the gas-phase oxidative addition Ir(C2H4)Cp + CH3CH2I → Ir(C2H4)(C2H5)CpI was studied in PW6B95-D3(BJ)//ωB97X-D3(BJ) (remark: the same calculation in ωB97M-V missed its lab check on transition metals' reaction enthalpies), where its reaction enthalpy at 298 K equals -196.0 kJ/mol.

Within ωB97M(2)//PBE0-D3(BJ), the gas-phase reaction Zn(C2H5)F → ZnF + C2H5 (remark: not checked against measurements) is found to have a reaction enthalpy at 298 K of 298.7 kJ/mol.

Within CCSD(T)//PBE0-D3(BJ), the gas-phase reaction Al(CH3CH(CH3)O)I2 → Al(CH3CHO)I2 + CH3 (remark: not checked against measurements) is found to have a reaction enthalpy at 298 K of 368.8 kJ/mol.

the gas-phase reaction CH3CH2OH + cyclo[OSiH2OSiH2] → CH3CH2OSiH2OSiH2OH (second reactant: a molecular model of a siloxane ring of two Si; surface modeled: silica) was studied in r2SCAN-D4//ωB97X-D3(BJ) (remark: not checked against measurements), where its reaction enthalpy at 298 K equals -131.4 kJ/mol.

the gas-phase reaction Al(N(CH3)2)(CH3)2 → Al(CH3)2 + N(CH3)2 was studied in CCSD(T)//PBE0-D3(BJ) (remark: not checked against measurements), where its reaction enthalpy at 298 K equals 404.0 kJ/mol.

Within PW6B95-D3(BJ)//ωB97X-D3(BJ), the gas-phase abstraction SnCl2 + SiH3 → SnCl + SiH3Cl is found to have a reaction enthalpy at 298 K of -52.0 kJ/mol.

Within ωB97M-V//ωB97X-D3(BJ), the bimolecular gas-phase exchange Rh(CH₂CHCH₂)₃ + BH₃ → RhH(CH₂CHCH₂)₂ + BH₂CH₂CHCH₂ (remark: not checked against measurements) is found to have a reaction enthalpy at 298 K of 3.9 kJ/mol, a Gibbs energy of reaction at 100 °C and 1 bar of -14.2 kJ/mol, a Gibbs energy of reaction at 200 °C and 1 bar of -18.9 kJ/mol, a Gibbs energy of reaction at 300 °C and 1 bar of -23.4 kJ/mol and a Gibbs energy of reaction at 400 °C and 1 bar of -27.9 kJ/mol.

Within ωB97M(2)//PBE0-D3(BJ), the gas-phase reaction Ga(tBu)Cl2 → GaHCl2 + Me2C=CH2 (remark: not checked against measurements) is found to have a reaction enthalpy at 298 K of 103.1 kJ/mol.